compound & method & remark & activation energy from the adsorbed reactant [eV] & apparent activation barrier, referenced to the gas-phase reactant [eV] \\
\hline
the reaction SiI3CH2CHCH2* → CH2CHCH2* + SiI3* on Si-terminated IrSi(011) (axes b < a < c) & optB88-vdW//rev-vdW-DF2 & the same calculation in rev-vdW-DF2 missed its lab check & 0.74 & -0.75 \\
elementary step CH$_3$OH* + * → CH$_3$* + OH* on Si-terminated Mo$_3$Si(110) & RPBE//rev-vdW-DF2 & - & 1.40 & 1.26 \\
bond scission of adsorbed HCOOH that gives CHOH* and O* on ruthenium (10-15) & r2SCAN+rVV10//rev-vdW-DF2 & the same calculation in rev-vdW-DF2 missed its lab check & 0.86 & -0.74 \\
dissociation of cyclo[CH$_2$CH$_2$CH$_2$CH$_2$CH$_2$]* into cyclo[CH$_2$CH$_2$CH$_2$CH$_2$CH]* and H* on the Al-terminated (001) slab of θ-CuAl$_2$ & rev-vdW-DF2 & this method missed its lab check & 1.27 & 0.88 \\